r2SCAN+SOC gives Cu2Al2S3Se (space group C2) a computed widest gap near the Fermi level of 2.012 eV and a computed gap between filled and empty levels of 2.012 eV.
LAK gives vanadium incorporated on the Te sublattice (3-fold site) in GeAs2Te4 (space group R-3m, no. 166) (1 of 16 replaced) (remark: doubtful: the moment doesn't fit the electron count, so bands are partly filled on this k-mesh) a net spin moment of the cell of 2.726 μB and a largest spin moment on one atom of 2.359 μB.
GGA-PBEsol gives a (100) film of Zr2Nb (about 8 Å thick, with Mo for the outermost Nb) a work function of 3.50 eV.
r²SCAN predicts that Co3Ti2Mg (space group P4/mmm, no. 123) has a density of states within about 0.4 eV of the Fermi level of 0.442 states/eV per atom, a spin polarisation near the Fermi level of 34.18 % and a largest spin moment on one atom of 1.187 μB.
HSE predicts that La3Pt8Zn (space group Cm) has a density of states within about 0.4 eV of the Fermi level of 0.373 states/eV per atom.
optB88-vdW gives Ge incorporated on the Ga sublattice (Ge(Ga)) in Al5GaAs6 (space group P-4m2, no. 115) (1 of 4 replaced) (remark: doubtful) a net spin moment of the cell of 0.001 μB and a largest spin moment on one atom of 0.000 μB.
r²SCAN gives HCuTlSO5 (space group P21/m, no. 11) a computed widest gap near the Fermi level of 1.944 eV.
HSE12s predicts that Zn2SiGeP4 (space group I-4, no. 82) has a computed band gap of 1.97 eV.
EV93 predicts that Ni2MgH3(110) (space group Cmce, no. 64) (6.0 Å thick film) has a work function of 3.52 eV.
GGA-PBEsol predicts that Fe10Cr3V (space group Amm2, no. 38) has a mean distance from V to its 8 nearest neighbours of 2.434 Å.
optPBE-vdW predicts that Zn incorporated on the Mg sublattice (Zn(Mg)) (site 1 of 2) in RhMg2Sr (space group R3m, no. 160) (1 of 16 replaced) has a density of states within about 0.4 eV of the Fermi level of 0.499 states/eV per atom.
HSEsol+SOC gives SnCoHf2(010) (space group P21/m, no. 11) (3.6 Å thick film) a work function of 3.80 eV.
HSE gives Ca substituting for Mg (next to 3 Ag, 4 Au, 6 Mg and 1 Rh) in Mg4RhAu2Ag (space group R-3m) (1 in 16) a substitution energy of 0.57 eV.
HSEsol+SOC predicts that Sn4Ni2Co(110) (space group C2/m, no. 12) (7.6 Å thick film) has a work function of 4.59 eV.
EV93 predicts that Li2RbSbBr6(11-20) (space group R-3, no. 148) (10.3 Å thick film) has an ionization potential of 6.14 eV.
vdW-DF-cx predicts that a neutral Mo monovacancy (V(Mo)) in MoWTi2Te8 (space group P-6m2, no. 187) (simulation box of 48 atoms) has a density of states within about 0.4 eV of the Fermi level of 0.580 states/eV per atom.
PET-OMAD-S (machine-learned potential) gives Ga3PtRu2 (space group P4/mmm, no. 123) a shear modulus (Hill average) of 70.39 GPa, a Young's modulus (Hill average) of 188.6 GPa, an elastic constant C11 of 260.0 GPa, an elastic constant C12 of 177.6 GPa, an elastic constant C13 of 144.7 GPa and an elastic constant C33 of 309.7 GPa.
r²SCAN gives Al8IrCo15Ta8 (space group F-43m, no. 216) a lattice constant a of 11.90 Å.
r²SCAN gives Pb incorporated on the Mo sublattice (Pb(Mo)) in B2 Mo0.5W0.5 (25% Pb substitution) a lattice constant a of 3.211 Å, a mean distance from the doped site to its 8 nearest neighbours of 2.781 Å and a change in volume per atom of 5.061 %.
r²SCAN predicts that Ni5PdCo2(11-20) (space group R3m, no. 160) (3.8 Å thick film) has a work function of 4.39 eV.
HSE predicts that AlAg3 (space group C2/m, no. 12) (remark: doubtful: it includes the strain energy of another functional's geometry) has a formation energy of -0.05 eV/atom.
LDA predicts that Ag4Au3 (space group Immm, no. 71) has a density of states within about 0.2 eV of the Fermi level of 0.259 states/eV per atom.
GGA-PBEsol predicts that Heusler AlCo2Ta has a volume of 12.8 Å³/atom.
TM gives CdZn2Se3 (space group I-4m2) a computed widest gap near the Fermi level of 1.144 eV and a computed gap between filled and empty levels of 1.144 eV.